r2SCAN predicts that Na3CN5 [Pm-3m, No. 221] has an electronic contribution to the dielectric constant of 2.51, a minimum optical vibrational frequency of 46 cm⁻¹, a highest Γ-point phonon frequency including LO–TO splitting of 2133 cm⁻¹ and an inverse effective dielectric constant (1/ε∞ − 1/ε_0) of 0.230.
r2SCAN gives MgCN2 [R-3m, No. 166] an electronic contribution to the dielectric constant of 3.21, a frequency of the softest optical mode at the Brillouin-zone center of 260 cm⁻¹ and a highest Γ-point phonon frequency including LO–TO splitting of 2284 cm⁻¹.
r2SCANh gives MoTiZnO6 [Pbcn, No. 60] an electronic contribution to the dielectric constant of 5.41, a frequency of the softest optical mode at the Brillouin-zone center of 45 cm⁻¹ and a highest Γ-point phonon frequency including LO–TO splitting of 914 cm⁻¹.
r2SCAN predicts that Ni3Hf3Sb4 [I-43d, No. 220] has an electronic contribution to the dielectric constant of 28.15, a frequency of the softest optical mode at the Brillouin-zone center of 76 cm⁻¹ and a highest Γ-point phonon frequency including LO–TO splitting of 283 cm⁻¹.
r2SCAN predicts that Nb2BaO6 [R3m, No. 160] has an electronic contribution to the dielectric constant of 5.03, a frequency of the softest optical mode at the Brillouin-zone center of 139 cm⁻¹, a highest Γ-point phonon frequency including LO–TO splitting of 902 cm⁻¹ and a mean polar phonon frequency of 234 cm⁻¹.
HSE06 gives ThAgNSe [P4/nmm, No. 129] an electronic contribution to the dielectric constant of 8.17, a frequency of the softest optical mode at the Brillouin-zone center of 38 cm⁻¹ and a highest Γ-point phonon frequency including LO–TO splitting of 626 cm⁻¹.
HSE06 predicts that Bi2Si2O7 [Fd-3m] has an electronic contribution to the dielectric constant of 4.99, a frequency of the softest optical mode at the Brillouin-zone center of -67 cm⁻¹ and a highest Γ-point phonon frequency including LO–TO splitting of 726 cm⁻¹.
r2SCAN gives Hf9Ti2Sn5O32 [P2] an electronic contribution to the dielectric constant of 4.52, a frequency of the softest optical mode at the Brillouin-zone center of 69 cm⁻¹ and a highest Γ-point phonon frequency including LO–TO splitting of 784 cm⁻¹.
HSEsol gives IrB [F-43m, No. 216] an electronic contribution to the dielectric constant of 42.25, a frequency of the softest optical mode at the Brillouin-zone center of 639 cm⁻¹ and a highest Γ-point phonon frequency including LO–TO splitting of 679 cm⁻¹.
HSE06, on the structure from r2SCAN+U gives Bi25FeO39 [P1] an electronic contribution to the dielectric constant of 5.51.
r2SCAN predicts that CaGeN2 [I-42d] has an electronic contribution to the dielectric constant of 5.20, a frequency of the softest optical mode at the Brillouin-zone center of 145 cm⁻¹ and a highest Γ-point phonon frequency including LO–TO splitting of 812 cm⁻¹.
r2SCANh predicts that Ta4Ti7O24 [Pmmm, No. 47] has an electronic contribution to the dielectric constant of 5.78, a frequency of the softest optical mode at the Brillouin-zone center of -182 cm⁻¹ and a highest Γ-point phonon frequency including LO–TO splitting of 954 cm⁻¹.
r2SCAN gives Al2BeGeN4 [I-4, No. 82] an electronic contribution to the dielectric constant of 4.56, a frequency of the softest optical mode at the Brillouin-zone center of 305 cm⁻¹, a highest Γ-point phonon frequency including LO–TO splitting of 912 cm⁻¹ and a mean polar phonon frequency of 611 cm⁻¹.
r2SCANh predicts that Zn5Si3P6Te2 [I-43m, No. 217] has an electronic contribution to the dielectric constant of 8.94, a frequency of the softest optical mode at the Brillouin-zone center of 66 cm⁻¹ and a highest Γ-point phonon frequency including LO–TO splitting of 483 cm⁻¹.
HSE06 gives Ti3HgO7 [Cc, No. 9] an electronic contribution to the dielectric constant of 5.55, a frequency of the softest optical mode at the Brillouin-zone center of 46 cm⁻¹ and a highest Γ-point phonon frequency including LO–TO splitting of 891 cm⁻¹.
r2SCAN predicts that TiHf2O6 [Pbcn, No. 60] has an electronic contribution to the dielectric constant of 5.03, a frequency of the softest optical mode at the Brillouin-zone center of 63 cm⁻¹, a highest Γ-point phonon frequency including LO–TO splitting of 822 cm⁻¹, a mean polar phonon frequency of 201 cm⁻¹ and a lowest principal static relative permittivity of 23.0.
r2SCANh gives LuBiS3 [Pnma] an electronic contribution to the dielectric constant of 7.60, a frequency of the softest optical mode at the Brillouin-zone center of 33 cm⁻¹ and a highest Γ-point phonon frequency including LO–TO splitting of 343 cm⁻¹.
PBE0 gives HfRbF5 [P-1, No. 2] an electronic contribution to the dielectric constant of 2.25, a frequency of the softest optical mode at the Brillouin-zone center of 36 cm⁻¹ and a highest Γ-point phonon frequency including LO–TO splitting of 591 cm⁻¹.
r2SCANh predicts that CaSn3S4 [R3] has an electronic contribution to the dielectric constant of 9.53, a frequency of the softest optical mode at the Brillouin-zone center of 62 cm⁻¹ and a highest Γ-point phonon frequency including LO–TO splitting of 287 cm⁻¹.
r2SCAN predicts that Ti2MgO5 [Cmc21, No. 36] has an electronic contribution to the dielectric constant of 4.89, a frequency of the softest optical mode at the Brillouin-zone center of 122 cm⁻¹, a highest Γ-point phonon frequency including LO–TO splitting of 890 cm⁻¹, a wavenumber of the lowest infrared-active vibration of 122 cm⁻¹ and a static birefringence of 3.50.
r2SCANh gives HgAsP [Pna21, No. 33] an electronic contribution to the dielectric constant of 11.67, a frequency of the softest optical mode at the Brillouin-zone center of 36 cm⁻¹ and a highest Γ-point phonon frequency including LO–TO splitting of 382 cm⁻¹.
r2SCAN predicts that ZrMoO5 [P4/nmm] has an electronic contribution to the dielectric constant of 3.99.
HSE06, on the structure from r2SCAN gives IrSc2Ba3O9 [P-3m1, No. 164] an electronic contribution to the dielectric constant of 4.86.
PBE0 predicts that ErCsO2 [I-42d, No. 122] has an electronic contribution to the dielectric constant of 2.95, a frequency of the softest optical mode at the Brillouin-zone center of 48 cm⁻¹ and a highest Γ-point phonon frequency including LO–TO splitting of 708 cm⁻¹.
HSE06, on the structure from r2SCAN+U gives V2IrCrCa4O12 [P-1, No. 2] an electronic contribution to the dielectric constant of 8.00.
HSE06, on the structure from r2SCAN+U gives Cu2MnTi2O8 [C2] an electronic contribution to the dielectric constant of 5.31.
r2SCAN gives SnTiF6 [P1, No. 1] an electronic contribution to the dielectric constant of 2.94, a frequency of the softest optical mode at the Brillouin-zone center of 29 cm⁻¹, a highest Γ-point phonon frequency including LO–TO splitting of 722 cm⁻¹ and a mean polar phonon frequency of 42 cm⁻¹.
r2SCANh gives chalcopyrite BeSiAs2 an electronic contribution to the dielectric constant of 9.15, a frequency of the softest optical mode at the Brillouin-zone center of 131 cm⁻¹ and a highest Γ-point phonon frequency including LO–TO splitting of 561 cm⁻¹.
r2SCAN predicts that HfZrO4 [P2/c] has an electronic contribution to the dielectric constant of 4.54, a minimum optical vibrational frequency of 112 cm⁻¹ and a highest Γ-point phonon frequency including LO–TO splitting of 777 cm⁻¹.
r2SCANh gives WMgO4 [C2/m, No. 12] an electronic contribution to the dielectric constant of 3.29, a frequency of the softest optical mode at the Brillouin-zone center of 64 cm⁻¹ and a highest Γ-point phonon frequency including LO–TO splitting of 1066 cm⁻¹.
PBEsol gives Ti5La5KO18 [R3, No. 146] an electronic contribution to the dielectric constant of 6.19, a frequency of the softest optical mode at the Brillouin-zone center of 54 cm⁻¹, a highest Γ-point phonon frequency including LO–TO splitting of 801 cm⁻¹ and a mean polar phonon frequency of 88 cm⁻¹.
r2SCANh gives Ti2Bi2O7 [Ima2, No. 46] an electronic contribution to the dielectric constant of 5.90, a frequency of the softest optical mode at the Brillouin-zone center of 40 cm⁻¹ and a highest Γ-point phonon frequency including LO–TO splitting of 795 cm⁻¹.